DFT results

compound	symmetry	case	theory	remark	result
C<sub>16</sub>H<sub>14</sub>N<sub>4</sub>O<sub>6</sub>	P2<sub>1</sub>/c	small electron polaron	r2SCAN+rVV10	-	energy gain of the trapped state over the delocalized state 0.37 eV; level depth from the CBM (E<sub>CBM</sub> − E) 0.89 eV; energy cost of the lattice distortion 0.52 eV; hopping barrier 0.06 eV
C<sub>15</sub>H<sub>18</sub>N<sub>2</sub>O<sub>2</sub>S	P-1	small hole polaron	r2SCAN+rVV10	-	energy gain of the trapped state over the delocalized state 0.23 eV; trap level above the valence band edge 0.58 eV; energy cost of the lattice distortion 0.35 eV
ordered Ga<sub>0.75</sub>Al<sub>0.25</sub>P	P-43m	small hole polaron	r2SCAN	no self-trapped carrier was found	energy gain of the trapped state over the delocalized state 0.00 eV
Ruddlesden–Popper Ba<sub>3</sub>Sn<sub>2</sub>O<sub>7</sub>	-	small hole polaron	r2SCAN	-	energy gain of the trapped state over the delocalized state 0.39 eV; trap level above the valence band edge 1.25 eV; energy cost of the lattice distortion 0.86 eV; hopping barrier 0.12 eV
CaMg<sub>3</sub>GeN<sub>4</sub>	Cm	small hole polaron	r2SCAN	-	energy gain of the trapped state over the delocalized state 0.24 eV; trap level above the valence band edge 0.96 eV; energy cost of the lattice distortion 0.72 eV
Ba<sub>2</sub>AsSe<sub>3</sub>Br	Pnma	small hole polaron	r2SCAN+rVV10	no self-trapped carrier was found	energy gain of the trapped state over the delocalized state 0.00 eV
TlLuTe2	R-3m	self-trapped electron	r2SCAN+rVV10	no self-trapped carrier was found	energy gain of the trapped state over the delocalized state 0.00 eV
zinc gallium selenide	P-42m	small hole polaron	r2SCAN	no self-trapped carrier was found	energy gain of the trapped state over the delocalized state 0.00 eV
AgZnAsO<sub>4</sub>	I-4	small electron polaron	r2SCAN	no self-trapped carrier was found	energy gain of the trapped state over the delocalized state 0.00 eV
IrPS	P2<sub>1</sub>3	small electron polaron	r2SCAN	no self-trapped carrier was found	energy gain of the trapped state over the delocalized state 0.00 eV
Sn<sub>5</sub>(BF<sub>4</sub>)F<sub>9</sub>	P2<sub>1</sub>/c	small hole polaron	r2SCAN+rVV10	-	energy gain of the trapped state over the delocalized state 1.37 eV; trap level above the valence band edge 3.00 eV; energy cost of the lattice distortion 1.63 eV; hopping barrier 0.69 eV
YAgTe<sub>2</sub>	P-42<sub>1</sub>m	small electron polaron	r2SCAN+rVV10	no self-trapped carrier was found	energy gain of the trapped state over the delocalized state 0.00 eV
Ge(SO<sub>3</sub>)<sub>2</sub>	P2<sub>1</sub>/c	small electron polaron	r2SCAN	-	energy gain of the trapped state over the delocalized state 0.48 eV; level depth from the CBM (E<sub>CBM</sub> − E) 2.18 eV; energy cost of the lattice distortion 1.70 eV; hopping barrier 0.41 eV
C10Cl8	P21/c	self-trapped electron	r2SCAN+rVV10	the carrier may be free	energy gain of the trapped state over the delocalized state 0.03 eV; level depth from the CBM (E<sub>CBM</sub> − E) 0.14 eV; energy cost of the lattice distortion 0.11 eV
CoGeTe	Pbca	small electron polaron	r2SCAN	no self-trapped carrier was found	energy gain of the trapped state over the delocalized state 0.00 eV
BeAs<sub>2</sub>	C2/c	small electron polaron	r2SCAN	no self-trapped carrier was found	energy gain of the trapped state over the delocalized state 0.00 eV
Ca<sub>2</sub>ZrO<sub>4</sub>	Pbam	small hole polaron	r2SCAN	-	energy gain of the trapped state over the delocalized state 0.45 eV; trap level above the valence band edge 1.52 eV; energy cost of the lattice distortion 1.07 eV; hopping barrier 0.06 eV
RbNaZn<sub>2</sub>P<sub>2</sub>	P-3m1	small hole polaron	r2SCAN	no self-trapped carrier was found	energy gain of the trapped state over the delocalized state 0.00 eV
Sr<sub>3</sub>B<sub>6</sub>O<sub>11</sub>F<sub>2</sub>	P2<sub>1</sub>	small hole polaron	r2SCAN	-	energy gain of the trapped state over the delocalized state 1.10 eV; trap level above the valence band edge 2.71 eV; energy cost of the lattice distortion 1.61 eV
MgPt<sub>3</sub>O<sub>6</sub>	Cmmm	small electron polaron	r2SCAN	no self-trapped carrier was found	energy gain of the trapped state over the delocalized state 0.00 eV
PrErH<sub>2</sub>Cl<sub>4</sub>	P-6m2	small electron polaron	r2SCAN+rVV10	-	energy gain of the trapped state over the delocalized state 0.17 eV; level depth from the CBM (E<sub>CBM</sub> − E) 0.93 eV; energy cost of the lattice distortion 0.76 eV
Sr<sub>3</sub>ScP<sub>3</sub>	P2<sub>1</sub>/c	small hole polaron	r2SCAN+rVV10	-	energy gain of the trapped state over the delocalized state 0.08 eV; trap level above the valence band edge 0.32 eV; energy cost of the lattice distortion 0.24 eV
lanthanum zirconate	Fd-3m	small hole polaron	r2SCAN	-	energy gain of the trapped state over the delocalized state 0.59 eV; trap level above the valence band edge 1.74 eV; energy cost of the lattice distortion 1.15 eV; hopping barrier 0.05 eV
wurtz-kesterite copper zinc silicon sulfide	-	small hole polaron	r2SCAN	no self-trapped carrier was found	energy gain of the trapped state over the delocalized state 0.00 eV
CaTi<sub>2</sub>O<sub>5</sub>	Pbam	small hole polaron	r2SCAN	-	energy gain of the trapped state over the delocalized state 0.72 eV; trap level above the valence band edge 2.29 eV; energy cost of the lattice distortion 1.57 eV
V2WO8	Cm	self-trapped hole	r2SCAN	-	energy gain of the trapped state over the delocalized state 0.37 eV; trap level above the valence band edge 1.43 eV; energy cost of the lattice distortion 1.06 eV
La3CuO2S3	Pnma	self-trapped hole	r2SCAN	no self-trapped carrier was found	energy gain of the trapped state over the delocalized state 0.00 eV
pseudowollastonite-type barium germanate	C2/c	small electron polaron	r2SCAN	-	energy gain of the trapped state over the delocalized state 0.33 eV; level depth from the CBM (E<sub>CBM</sub> − E) 2.53 eV; energy cost of the lattice distortion 2.20 eV
eulytine-type bismuth germanate	-	small electron polaron	r2SCAN	-	energy gain of the trapped state over the delocalized state 0.43 eV; level depth from the CBM (E<sub>CBM</sub> − E) 2.33 eV; energy cost of the lattice distortion 1.90 eV; hopping barrier 0.43 eV
ZrMo2O8	C2/m	self-trapped electron	r2SCAN+rVV10	-	energy gain of the trapped state over the delocalized state 0.34 eV; level depth from the CBM (E<sub>CBM</sub> − E) 1.34 eV; energy cost of the lattice distortion 1.00 eV
BaGa<sub>2</sub>As<sub>2</sub>	P2<sub>1</sub>/c	small electron polaron	r2SCAN+rVV10	no self-trapped carrier was found	energy gain of the trapped state over the delocalized state 0.00 eV
auric oxide	Fdd2	small electron polaron	r2SCAN	no self-trapped carrier was found	energy gain of the trapped state over the delocalized state 0.00 eV